GGA-PBEsol gives CdMg$_{5}$SSe$_{5}$ in No. 157 an electron band mass of 0.18 m₀.

GGA-PBEsol predicts that Ta5Mo4 in I4/mmm has an average DOS within approximately ±0.2 eV of the Fermi level of 0.696 states/eV per atom.

GGA-PBEsol gives the (010) surface of LaYCo2 in Amm2 (4.0 Å film) (remark: doubtful) an average DOS within approximately ±0.2 eV of the Fermi level of 1.214 states/eV per atom.

GGA-PBEsol gives a (0001)-oriented Te-I surface (t$_{film}$ = 4.0 Å) an E$_{surf}$ of 0.62 J/m^2.

SOGGA predicts that the (110) surface of HfTiGe4 in C2/m (11.8 Å film) (remark: doubtful: it includes the strain energy of another functional's geometry) has an E$_{surf}$ of 1.54 J/m^2.

r²SCAN gives a Pb$_{Al}$ center (site 3 of 3) in Al$_{6}$Ru in No. 63 (site fraction 1/24) an average DOS within approximately ±0.4 eV of the Fermi level of 0.273 states/eV per atom.

rVV10 predicts that P substituting for S (site 1 of 3) in In5Ga3Se5S3 in P3m1 (1 in 9) has an energy of substitution of 1.37 eV.

GGA-PBEsol predicts that AlGaRh$_{2}$ in No. 4 has a mean atomic volume of 13.7 A^3/atom.

HSE06+D3 predicts that a freestanding sheet of Al$_{2}$S$_{2}$Se in No. 12 (thickness 1 layer) has a calculated bandgap of 3.42 eV.

PET-OMat-S (machine-learned potential) predicts that B$_{8}$OsPu$_{2}$Ru in No. 38 (remark: not the ground state) has a mean atomic volume of 10.2 A^3/atom.

r2SCAN+D3(BJ) predicts that a neutral V$_{Bi}$ center in Bi$_{2}$Po$_{2}$Se in No. 166 (35-atom host supercell) (remark: doubtful: the moment doesn't fit the electron count, so bands are partly filled on this k-mesh) has a net spin magnetization integrated over the cell of 1.264 μ_B and a maximum atom-resolved spin moment of 0.263 μ_B.

DFT-LDA predicts that NTi$_{4}$ in No. 221 has an average DOS within approximately ±0.4 eV of the Fermi level of 0.989 states/eV per atom.

HSE gives Bi substituting for Ir in LaIrSiN in P4/nmm (1 in 8) an energy of substitution of 5.64 eV.

mBEEF predicts that a (110)-oriented chalcopyrite AlAs$_{2}$Ga surface (t$_{film}$ = 18.0 Å) has an ionization potential (IP) of 5.58 eV.

r2SCAN+SOC predicts that a Cd$_{Mg}$ center (next to 4 Pt and 4 Rh) in Mg$_{3}$Pt$_{2}$Rh in No. 164 (site fraction 1/24) (remark: doubtful: it includes the strain energy of another functional's geometry) has an energy of substitution of 1.00 eV.

GFN1-xTB (tight binding) gives Ti2TaNbSe8 in Cm an average DOS within approximately ±0.4 eV of the Fermi level of 1.186 states/eV per atom.

r2SCAN+rVV10 predicts that Bi substituting for Pd in PdSiS3 in C2/m (1 in 6) (remark: doubtful) has a length of lattice vector a of 13.86 Å.

HSE predicts that Al$_{6}$HfO$_{12}$Sr in No. 5 has a calculated widest band gap in the vicinity of the Fermi level of 5.229 eV and a calculated occupied-unoccupied gap of 5.229 eV.

HSE12s predicts that Sc5TeSe5 in P-1 has an average DOS within approximately ±0.4 eV of the Fermi level of 0.369 states/eV per atom.

r²SCAN gives a Ti$_{In}$ center (site 8 of 8) in As$_{6}$In$_{8}$PSb in No. 8 (site fraction 1/16) a net spin magnetization integrated over the cell of 0.926 μ_B and a maximum atom-resolved spin moment of 0.785 μ_B.

r2SCAN+rVV10 predicts that a neutral Mn$_{Nb}$ center in IrMn$_{3}$Nb$_{2}$ in No. 194 (36-atom simulation cell, with respect to the elemental phases) (remark: doubtful: it includes the strain energy of another functional's geometry) has a ΔE$_{f}$ of -0.93 eV.

r2SCAN+SOC predicts that the (110) surface of MgYPt2 in Fm-3m (4.7 Å film) has a work function φ of 3.19 eV.

HSE gives a (111)-oriented Mg$_{6}$NSi$_{2}$ surface in No. 225 (t$_{film}$ = 19.5 Å) an average DOS within approximately ±0.2 eV of the Fermi level of 0.261 states/eV per atom.

PET-OMat-S (machine-learned potential) predicts that a (100)-oriented Al$_{4}$InP$_{5}$ surface in No. 82 (t$_{film}$ = 8.8 Å) has an E$_{surf}$ of 1.41 J/m^2.

GGA-PBEsol predicts that CoFeNi$_{6}$ in No. 63 has a formation enthalpy of -0.03 eV per atom.

r2SCAN+SOC gives a (100)-oriented InNp$_{2}$Pt$_{2}$ surface in No. 127 (t$_{film}$ = 7.6 Å) a work function φ of 3.28 eV.

rVV10 predicts that Hf$_{4}$In$_{5}$Zn$_{2}$ in No. 10 has a calculated bandgap of 0.00 eV.

r2SCAN+D3(BJ) predicts that As substituting for S (site 4 of 4) in WVS2Se2 in P1 (1 in 8) has an energy of substitution of 2.08 eV.

PET-OMat-S (machine-learned potential) gives Cr2InCl6 in P-31m a mean atomic volume of 27.3 A^3/atom.

rVV10 gives a freestanding sheet of Bi$_{2}$Sb$_{2}$Se$_{3}$Te$_{3}$ in No. 10 (2L) an energy of cleavage of 0.44 J/m^2.

HSE predicts that CuPt$_{9}$Sn$_{2}$ in No. 123 has an average DOS within approximately ±0.4 eV of the Fermi level of 0.552 states/eV per atom.

HSE12 gives a freestanding sheet of Se$_{4}$SnTi in No. 12 (thickness 1 layer) a calculated bandgap of 0.00 eV.